First-principles data

crystal  system  functional  remark  ²⁹Si isotropic hyperfine coupling constant [MHz]  anisotropic ²⁹Si hyperfine constant b (A∥ = a + 2b) [MHz]
4H-carborundum  complex formed by a Sc dopant on a Si site and the C self-interstitial, 4H polytype, charge -2, spin 1/2, on the quasi-cubic site of Si, about Cs symmetry, nucleus: Si with 4 C at 1.86 to 1.89 Å, 4.41 Å from the atom with the most spin, mean of 2 alike  PBEsol on HSE06 geometries  the isotropic part lacks core polarization  -13.1  -1.60